First-principles data

DFT-r2SCAN run on SrPbCdO2ICl in #8 finished: lowest q = 0 optical phonon frequency ν_opt (minus sign if imaginary) = 51.08 cm^-1
DFT-HSE06 run on NaLi3Be2S4 in Cm, at 4 GPa finished: lowest q = 0 optical phonon frequency ν_opt (minus sign if imaginary) = 125.8 cm^-1
MACE-MPA-0 (machine-learned potential) run on SrCu2GeP in #107 finished: lowest q = 0 optical phonon frequency ν_opt (minus sign if imaginary) = 20.28 cm^-1
DFT-PBEsol run on Ta5Mo3 in #229 finished: lowest q = 0 optical phonon frequency ν_opt (minus sign if imaginary) = 129.3 cm^-1, total EPC strength λ = 0.618, electron MFP at 300 K = 6.475 nm